optB88-vdW//r²SCAN+rVV10 gives the reaction Ru(tmm)(CO)3 → Ru(tmm)(CO)2* + CO* (Ru(tmm)(CO)3 = tricarbonyl(trimethylenemethane)ruthenium) at a full inhibitor layer of methanesulfonic acid (bound by MeSO3H → CH3SO3* + ½ H2; 5.7 per nm²) on bare Ru(0001) (1.57 nm² cell) (remark: not checked against measurements; a structure isn't fully relaxed; an inhibitor lifts off the surface, over an unknown barrier; from a constrained structure, not a true saddle; includes a rearrangement of the surface; the inhibitors move aside, over an unknown barrier) an E_TS relative to the separated reactants of 4.12 eV, an activation energy from the adsorbed state of 4.64 eV and a TS energy on the inhibited surface relative to that on the uninhibited surface, each at its best site of 7.27 eV.

RPBE predicts that interstitial O at the Σ11 (113)[1-10] symmetric tilt grain boundary in L12 Al3Sc (1.11 nm² per solute atom) (remark: not checked against measurements) has a ΔE_seg for the preferred segregation site, vs an interstitial site in bulk Al3Sc (<0 = bound) of -0.98 eV.

ωB97X-D3(BJ) gives gaseous WHF2⁻ (triplet, anion of: difluorohydridotungsten) (remark: a ground state's spin is unsure) a least positive Hirshfeld spin population of any fluorine atom of 0.04 and a highest Hirshfeld spin population among the fluorine atoms of 0.07.

PBEsol on rescaled r²SCAN geometries gives an unsupported 0.7-nm-thick nanosheet with (110) faces, made of Ta [Im-3m] (3 layers of atoms, upper face decorated with ordered oxygen adatoms (6.5 nm⁻²), J ∥ [1-1-1], T = 300 K) (remark: not checked against measurements) a Sharvin conductance per unit width with E_F shifted by -0.2 eV of 7.66 G₀/nm, a Sharvin conductance per unit width with E_F shifted by -0.1 eV of 8.24 G₀/nm, a Sharvin conductance per unit width with E_F shifted by +0.1 eV of 8.23 G₀/nm and a Sharvin conductance per unit width with E_F shifted by +0.2 eV of 8.56 G₀/nm.

r2SCAN meta-GGA gives Ru substituting for Hf (RuHf) in monoclinic HfO2 (spin state with total moment 0 μB for defect charge -2 and 1 μB for defect charge -3) (remark: a lower electronic state was found; one charge is never the lowest (negative U); from an extrapolated curve; such values missed their lab check) a relaxation energy in charge state -3, from the equilibrium geometry of charge state -2 of 1.81 eV.

ωB97M-V/SMD//B3LYP-D4 predicts that the aqueous cleavage of the Si-Br bond of Si(SiH3)3-Br (a cluster model of silicon after a halogen's etch) by water (helped by H3PO4) (3 further explicit waters, etchant at 1 mol/L, associative path) (remark: this method missed its lab check) has an electronic energy of the entrance-channel complex relative to the separated-reactant asymptote of -39.6 kJ mol⁻¹, a ΔE_elec of the intermediate (adduct) vs. separated reactants of -39.4 kJ mol⁻¹, a ΔE_el(TS2, Si–Br cleavage + 2 H transfers) vs. separated reactants of -31.2 kJ mol⁻¹ and a relative electronic energy of the product complex (separated reactants set to zero) of -43.4 kJ mol⁻¹.

harmonic transition-state theory on optB88-vdW//rev-vdW-DF2 gives the reaction IrCl2* + H* → IrCl* + HCl* on Ir(111) (remark: the same calculation in rev-vdW-DF2 missed its lab check on barriers) a log10 of the reverse rate coefficient in s⁻¹ per surface site at 300 °C, for unit coverages of the reacting species of 11.9.

r2SCAN meta-GGA gives vacancy-assisted W migration in MoSi2 [I4/mmm] (substituting for Mo, as a complex with a vacant Mo site) (remark: not checked against measurements; a structure wasn't relaxed in its final electronic state; activation energies built on it missed their lab check) a barrier to migration parallel to the (001) plane of 6.81 eV, an upper bound on the migration barrier for three-dimensional diffusion of 9.02 eV and a maximum saddle-point energy of the dopant-moving jumps, with the lowest dopant–vacancy pair as zero of 6.81 eV.

r²SCAN+rVV10 predicts that the etch step (*O)2SiF2 + CF4(g) → (*O)SiF3 + *OCF3 (CF4 breaking the Si-O back bond; once the site has reacted with 1 HF) on SiO2 (amorphous, OH surface density 4.1/nm²) (1.45 nm² slab cell, reaction at the Si with starting bonds of 1.57 and 1.58 Å to F and 1.60 and 1.61 Å to O, of which the 1.61 Å one is cleaved) (remark: one patch of a glass that a learned potential made; one site of one small amorphous model; the surface is metastable, as it has a lower form) has a position of the slab's highest filled level prior to reaction, with the vacuum level set to zero of -8.03 eV, a vacuum-aligned LUMO level of the starting slab of -1.70 eV and a change in outward dipole moment per cell from the initial surface to the transition state of 0.01 e Å.

r²SCAN+rVV10//rev-vdW-DF2 predicts that the reaction 1/2 [NiCl2]2(g) + 1/2 SiH2Cl2(g) → Ni(s) + 1/2 SiCl4(g) + HCl(g) (remark: this method missed its lab check, putting depositions too far uphill) has an electronic energy of reaction of -1.35 eV, a reaction Gibbs energy at 200 °C with all gaseous species at partial pressures of 1 bar of -1.42 eV, a reaction Gibbs energy at 300 °C with all gaseous species at partial pressures of 1 bar of -1.43 eV and a reaction Gibbs energy at 400 °C with all gaseous species at partial pressures of 1 bar of -1.44 eV.

ωB97M-V/SMD//B3LYP-D4 predicts that the first intermediate in the aqueous cleavage of the Si-N bond of SiF3-NHSiH3 (a cluster model of silicon nitride) by water (helped by H2PO4⁻) (3 further explicit waters, etchant at 1 mol/L, associative path; at this point: adduct) has a Wiberg bond order between the central Si and the leaving N of 0.75, an IAO charge on the central Si atom of 1.95 e, an IAO charge on the leaving N of -1.18 e and a Si-O WBO (newly formed bond) of 0.62.

transition-state theory on rev-vdW-DF2//r²SCAN+rVV10 predicts that the reaction O-[C3H9Si]* + MoO2Cl2 → O-MoOCl2(O[C3H9Si])* at a full inhibitor layer of (dimethylamino)trimethylsilane (bound by SiMe3(NMe2) + H* → SiC3H9* + C2H7N; 2.7 per nm²), less one molecule per cell, on amorphous Al2O3 with 7.2 OH per nm² (1.11 nm² cell, gas at 10 Pa) (remark: not checked against measurements; from a constrained structure, not a true saddle; one patch of a glass that a learned potential made; the product can fall back, so it assumes a further step that takes 1 s; the slab has a lower form; with estimated vibrations) has a log10(r_net / s⁻¹) per site at 250 °C, competing reactions neglected of -4.0, a log10(r_net / s⁻¹) per site at 400 °C, competing reactions neglected of -5.0 and a log10(r_net / s⁻¹) per site at 550 °C, competing reactions neglected of -6.5.

HSE06 on r²SCAN+rVV10 geometries gives a rutile TiO2/GeO2 (100) superlattice (repeating sequence of 2 then 2 cation planes, unstressed cell) (remark: not checked against measurements) a relative energy vs. 0.5 rutile TiO2 + 0.5 rutile GeO2 of 14.0 meV per formula unit.

rev-vdW-DF2//r²SCAN+rVV10 predicts that the reaction MoF6 → MoF5* + F* at a full inhibitor layer of bis(dimethylamino)dimethylsilane (bound by SiMe2(NMe2)2 → SiC4H12N* + C2H6N*; 1.3 per nm²) on bare W(110) (1.48 nm² cell) (remark: not checked against measurements; other bonds change too; the inhibitors move aside, over an unknown barrier) has a final-state energy with products adsorbed, relative to reactants at infinite separation of -3.56 eV.

transition-state theory on optB88-vdW//r²SCAN+rVV10 gives the reaction [C4H9S]* + HfCl4 → Cl* + [C4H9S]HfCl3 at a full inhibitor layer of butanethiol (bound by BuSH → C4H9S* + ½ H2; 6.1 per nm²) on clean (0001) surface of cobalt (1.47 nm² slab cell, gas phase at 10 Pa) (remark: not checked against measurements; a higher saddle may lie on the way; an inhibitor lifts off the surface, over an unknown barrier; an unconfirmed saddle; with estimated vibrations) an Arrhenius activation energy E_a with the adsorbed state as initial state, T = 250 °C of 1.95 eV, a log10 of the rate constant from the adsorbed state in s⁻¹ at 250 °C of -6.7, a common logarithm of the rate coefficient for the reverse process (per second) at 250 °C of 1.4 and a log10 of the reactive sticking probability at 250 °C of -20.4.

DFT (PBEsol) gives vacancy-assisted diffusion of substitutional N on Si sites in Si (path: the lowest for long-range travel, charge -1) (remark: the same calculation in r2SCAN missed its lab check) a lowest eigenvalue of the saddle-point elastic dipole tensor relative to the orientation-averaged ground state (positive for lattice expansion) of -14.9 eV, a second-largest eigenvalue of the migration dipole tensor P_sad − ⟨P_gs⟩, ground state averaged over its orientations, positive sign for dilation of 4.7 eV and a largest principal value of the saddle-point elastic dipole tensor relative to the orientationally averaged ground-state dipole tensor (positive for lattice expansion) of 16.9 eV.

r2SCAN meta-GGA gives vacancy-compensated Mg-doped Pca2₁ Hf0.5Zr0.5O2, Mg on 3.12% of cation sites and vacancies on 1.56% of O sites ((111) film, +2% biaxial strain, Zr16Hf15MgO63 SQS cell, single domain, axis 1 = long axis, axis 3 ∥ P (fluorite reference)) (remark: not checked against measurements) a stress-form piezoelectric constant (e33) of -1.27 C/m2, a stress-form piezoelectric constant (e31) of -2.76 C/m2, a stress-form piezoelectric constant (e32) of -1.85 C/m2, a stress-form piezoelectric constant (e15) of -0.43 C/m2 and a stress-form piezoelectric constant (e24) of 0.67 C/m2.

PBEsol + non-self-consistent spin-orbit coupling on rescaled r²SCAN geometries gives a free-standing 0.67 nm thick (112) film of TaAs [I41md] (6 atomic layers, unlike faces with the top one Ta-terminated) (remark: functionals differ widely on its moments) a density of states at the Fermi level of 0.773 states/(eV atom).

B2GP-PLYP-D3(BJ)//ωB97X-D3(BJ) gives the gas-phase dissociation SnMeF → SnF + CH3 (remark: not checked against measurements) a D_0 of 2.37 eV.

HISS predicts that an interstitial O2 molecule in 1:4:1 amorphous In-Ga-Zn oxide (ratio In:Ga:Zn) (adjacent to a void, where the 0 charge state is a spin-triplet O2 molecule with one O coordinated to Zn at 2.44 Å and the other to no cation) (remark: a learned potential made the glass; not checked against measurements, and a related check on crystals missed; one site in one model) has a trap depth E_c − E_t (2-/0) of 1.38 eV, a trap depth E_c − E_t (-/0) of 1.05 eV and a trap depth E_c − E_t (2-/-) of 1.71 eV.

LAK on r²SCAN geometries predicts that an O atom (bonded to 3 In and 1 Zn; 3.74 Å from the defect) at an O vacancy (charge +2; the missing O was bonded to 3 In and 1 Zn; nearest metals In at 2.5 Å, In at 2.5 Å, In at 2.6 Å, Zn at 2.7 Å and In at 3.3 Å) in amorphous oxide with a metal composition of In:Ga:Zn = 10:1:1 (remark: such values missed their lab check; a learned potential made the glass) has a C_Q (e²qQ/h) of ¹⁷O of -0.94 MHz.

r²SCAN+rVV10 gives the reaction Si-O + HF → Si-F + H-O of one molecule with one Si-O bond in amorphous SiO2 with one OH group to six Si (modelled as Si36O75H6) (at one 1.62 Å bond picked as typical, with the attacked Si bonded to 4 O, and the leaving O to 2 Si at an angle of 142° to the bond) (remark: the glass is a bond-switching model) a zero-point energy correction to the pre-reaction complex energy (relative to the free gas and the empty glass) of 0.08 eV, a ZPE correction to the TS energy (relative to the gas-phase molecule and the empty glass) of 0.02 eV and a ZPE(products) − ZPE(free reactant molecule) − ZPE(empty glass) of 0.10 eV.

r²SCAN + one-dimensional multiphonon theory with HSE06 coupling predicts that Cr substituting for Ga (CrGa) in InGaZnO4 [P2/m] (ordered cation arrangement, net magnetization 1 μB (q = +2), 2 μB (q = +1)) (remark: other routes probably dominate; such values missed their lab check badly, and real capture can be far faster) has a σ_n (direct multiphonon, 300 K, q = +2) of 5.3e-18 cm².

r²SCAN with HSE06 band edges gives an interstitial Cr atom (Cr_i) in tetragonal perovskite PbTiO3 (remark: a lower state may be missing; a further charge may be stable; a charge may not be stable) a highest stable defect charge state of 5 e.